DFT results

A neutral Cu vacancy defect (Vac_Cu) in Pt4AuCu [P4/mmm, #123] (24-atom cell, μ_i = μ_i(pure element)) was studied in r2SCAN meta-GGA, where its defect formation energy equals 1.5 eV.
A Co substitutional on Zn (Co_Zn) in stannite Cu2ZnSiTe4 (1 in every 4 substituted) was studied in r2SCAN+rVV10, where its substitution energy equals 1.0 eV.
Within PET-MAD-S 1.6 (machine-learned potential), Y2Zn6Ge3 [P-62m, #189] is found to have a heat of formation of -0.5 eV per atom.
Within TM, a Pt substitutional on Rh (Pt_Rh) (next to 1 P) in ordered RhNiAs0.5P0.5 [P4mm, #99] (1 in every 8 substituted) is found to have a density of states N(E) averaged over approximately E_F ± 0.4 eV of 0.278 states/eV per atom.